Simulation summary

gaseous BFBr⁺, singlet, cation of: bromofluoroboron by ωB97X-D3(BJ) => harmonic wavenumber (mode 1 of 4 in ascending order) 374 cm-1, harmonic wavenumber (mode 2 of 4 in ascending order) 379 cm-1, harmonic wavenumber (mode 3 of 4 in ascending order) 591 cm-1, harmonic wavenumber (mode 4 of 4 in ascending order) 1767 cm-1
otherwise H-passivated Si(001)-(2×1) surface, band of the rock of GeH3 bonded to Ge (mixed with the rock of GeH3 bonded to Si; 2 modes per cell) at the reacting site after the step Ge2H6(g) → GeH3* + GeH3* (at neighbouring atoms of two dimers in one row (bare Si and bare Ge)), slab model with a cell area of 2.4 nm² by PBEsol (remark: the product may have lower forms) => harmonic wavenumber (intensity-weighted mean) 441 cm-1
α-quartz SiO2, N(O)-H(i), charge +1, C1 symmetry, local vibrational mode: the only one, mainly a stretch of N-H by HSE06 at r2SCAN's lattice => harmonic wavenumber 3352 cm-1
4H-SiC(0001) with adsorbed H covering the rest of the surface, band of the Si-H stretch of SiH bonded to three C (one mode per cell) at the reacting site before the step Cl* + H* → HCl(g) (at two neighbouring top atoms (Si-Cl and Si-H)), slab model with a cell area of 1.0 nm² by PBEsol => harmonic wavenumber 2123 cm-1
wurtzite GaN, Si(Ga)-H(i), charge 0, Cs symmetry, local vibrational mode: the 3rd highest of 11 by r2SCAN => harmonic wavenumber 1347 cm-1, harmonic wavenumber (D in place of the defect's H) 987 cm-1, harmonic wavenumber (¹⁵N in place of ¹⁴N at an N 1.82 Å from the defect's Si) 1346 cm-1
AlN(0001) surface with 75% of the surface Al sites terminated by NH2 and 25% by NH3, band of the symmetric N-H stretch of weakly hydrogen-bonded NH2 bonded to Al (6 modes per cell), slab model with a cell area of 1.0 nm² by PBEsol (remark: the slab has an unscreened polarization field) => harmonic wavenumber (intensity-weighted mean) 3357 cm-1
2H-WS2 (No. 194), C(S) center, 2H polytype, at the measured lattice, charge 0, C3v symmetry, local vibrational mode: the highest of 2, 2-fold degenerate by r2SCAN => harmonic wavenumber 661 cm-1, harmonic wavenumber (from the fewer displacements used to compare functionals) 665 cm-1, harmonic wavenumber (¹³C in place of ¹²C at the defect's C) 636 cm-1
2H-MoS2 (No. 194), N(S)-Ta(Mo), 2H polytype, at the measured lattice, charge 0, Cs symmetry, local vibrational mode: the highest of 4, mainly a stretch of Ta-N by PBEsol => harmonic wavenumber 607 cm-1